Q: What does DFT (r2SCAN) give for nickel substituting for strontium in Aurivillius-phase SBT [No. 36] (remark: this charge state isn't settled)?
A: The minimum Ni–O interatomic distance in charge state +2 is 1.82 Å, the Ni off-site displacement, q = +2 is 1.16 Å, the minimum Ni–O interatomic distance in charge state +1 is 1.91 Å, the Ni off-site displacement, q = +1 is 1.10 Å, the minimum Ni–O interatomic distance in charge state 0 is 1.99 Å and the Ni off-site displacement, q = 0 is 0.87 Å.

Q: What does hybrid DFT (HSE06) give for interstitial Ni in Dy2O3 [Ia-3]?
A: The minimum Ni–O interatomic distance in charge state +3 is 1.94 Å, the minimum Ni–O interatomic distance in charge state +2 is 2.15 Å, the minimum Ni–O interatomic distance in charge state +1 is 1.89 Å and the minimum Ni–O interatomic distance in charge state 0 is 1.81 Å.